Simulation summary

Task: estimate the r2SCAN+rVV10 result for a film of Pm-3m SrHg (110) on P4/nmm BaHfN2 (001) (remark: this method failed a lab check: work of separation).
Answer: work of separation (WoS) 0.580 J/m²

Task: estimate the r2SCAN+rVV10 result for a film of R-3m RbLaO2 (10-14) on Fm-3m lithium chloride (100).
Answer: work of separation (WoS) 0.422 J/m², shortest distance across the interface 1.79 Å and interfacial dipole energy -1.05 eV